{"formula": "trigonal B12 H12 Sr1", "sg": "P31c, no. 159", "xc": "r2SCAN meta-GGA", "rms thermal displacement of Sr atoms parallel to c at 298 K [Å]": 0.114, "rms vibrational amplitude of strontium in a direction perpendicular to c at 298 K [Å]": 0.127, "rms thermal displacement of B atoms parallel to c at 298 K [Å]": 0.119, "rms vibrational amplitude of boron in a direction perpendicular to c at 298 K [Å]": 0.123, "rms thermal displacement of H atoms parallel to c at 298 K [Å]": 0.176, "rms vibrational amplitude of hydrogen in a direction perpendicular to c at 298 K [Å]": 0.184}
{"formula": "hexagonal Ca6 Ge1 Sn2", "sg": "P-62m, no. 189", "case": "calculated at 600 K", "xc": "r2SCAN meta-GGA", "50% thermal conductivity accumulation frequency at 100 nm grain size [cm-1]": 47, "90% thermal conductivity accumulation frequency at 100 nm grain size [cm-1]": 132}
{"formula": "orthorhombic F5 Rb1 S1", "sg": "Pnma, no. 62", "xc": "r2SCAN meta-GGA", "remark": "without LO-TO splitting", "top zone-centre optical mode [cm-1]": 783}
{"formula": "tetragonal Ge1 S4 Zn2", "sg": "I-42m, no. 121", "xc": "r2SCAN meta-GGA", "energy above the convex hull [meV per atom]": 7, "cohesive energy [eV atom⁻¹]": 3.39, "crystallographic density Dx [g/cm^3]": 3.70}